[r²SCAN+U+rVV10] NaLiCoBr4 in I-4: magnetisation = 0.17 T
[r²SCAN+U+rVV10] FeC4O4·2H2O in R-3: magnetisation = 0.085 T
[DFT-r2SCAN] Ba8In3 in P-1: magnetisation = 0.023 T, spin polarisation at Fermi level = 98 %
[r²SCAN+rVV10] CePuH2Br4 in P-6m2: magnetisation = 0.36 T
[r²SCAN+rVV10] C32H22CuN8O4S4 in P1: magnetisation = 0.015 T
[DFT-r2SCAN] La4AgZn3 in P4/mmm: magnetisation = 0.021 T, spin polarisation at Fermi level = -2 %
[DFT-r2SCAN] Sc14HfNb in Amm2: magnetisation = 0.18 T, spin polarisation at Fermi level = -7 %
[r²SCAN+U] Ba3Fe2SnO9 in P-3m1: magnetisation = 0.48 T, spin polarisation at Fermi level = 18 %
[DFT-r2SCAN] Y10Ga3Si3 in P-62m: magnetisation = 0.008 T, spin polarisation at Fermi level = 11 %
[r²SCAN+U] Sr2MnV2O8(OH) in P2_1: magnetisation = 0.25 T
[r²SCAN+rVV10] Sc5Te4 in I4/m: magnetisation = 0.21 T, spin polarisation at Fermi level = 29 %
[r²SCAN+U+rVV10] Cs2LiNiBr6 in P-3m1: magnetisation = 0.039 T, spin polarisation at Fermi level = 93 %
[DFT-r2SCAN] K3NpO4 in P2/c: magnetisation = 0.16 T
[r²SCAN+U] LiNpSn2Br8 in P2/m: magnetisation = 0.11 T
[r²SCAN+U] Sr2NiPuO6 in P21/c: magnetisation = 0.35 T
[DFT-r2SCAN] Ti4Ni15Zn in P4/mmm: magnetisation = 0.056 T, spin polarisation at Fermi level = -64 %
[DFT-r2SCAN] SrCuBe2F8 in C2/m: magnetisation = 0.078 T
[r²SCAN+U] NaFeAmWO6 in P21: magnetisation = 0.19 T
[r²SCAN+U+rVV10] K2CuMnBr6 in I4/m: magnetisation = 0.17 T
[r²SCAN+U] K4Ce3VO8 in R-3m: magnetisation = 0.22 T, spin polarisation at Fermi level = 100 %
[DFT-r2SCAN] Ag7PdF12 in R-3: magnetisation = 0.038 T, spin polarisation at Fermi level = -62 %
[r²SCAN+rVV10] Tl3Pu2TiTe6 in C2/m: magnetisation = 0.32 T
[DFT-r2SCAN] Hf2Fe2Co5 in Fmmm: magnetisation = 1.13 T, spin polarisation at Fermi level = -38 %
[DFT-r2SCAN] Fr2Rb3F6 in C2/m: magnetisation = 0.039 T, spin polarisation at Fermi level = -100 %